Computed values

Neutral antisite Ge on the Bi sublattice (GeBi) in La6GeBi2Te3 (C2/m, monoclinic) (36-atom cell) was studied in LDA, where its average DOS within approximately ±0.4 eV of the Fermi level equals 0.338 states/eV per atom.

The (010) surface of MnCrY2O6 (P21/c, monoclinic) (8.5 Å film) was studied in PBEsol (remark: not the ground state), where its EA equals 3.68 eV.

Li replacing Cu (LiCu) in Cu4Sc3Ge4 (Immm, orthorhombic) (12.5% Li) was studied in PBEsol, where its average DOS within approximately ±0.4 eV of the Fermi level equals 0.263 states/eV per atom.

Sc6Ge2N (Fm-3m, cubic) was studied in SCAN (remark: doubtful: it includes the strain energy of another functional's geometry), where its ΔEf equals -0.88 eV per atom.

Within PBEsol, the (110) surface of CoRh2Ru (P4/mmm, tetragonal) (3.7 Å film) is found to have a net spin moment of 0.68 Bohr magnetons per atom.

The (11-20) surface of NbZr2HfN4 (R-3m, rhombohedral) (6.4 Å film) was studied in PBEsol, where its average DOS within approximately ±0.2 eV of the Fermi level equals 0.518 states/eV per atom.

The (100) surface of AlNiIrY2 (Imm2, orthorhombic) (8.3 Å film) was studied in PBEsol, where its average DOS within approximately ±0.2 eV of the Fermi level equals 0.838 states/eV per atom.

Within HSE06, the (001) surface of AuKS3 (C2/c, monoclinic) (3.4 Å film) is found to have a calculated bandgap energy of 3.27 eV.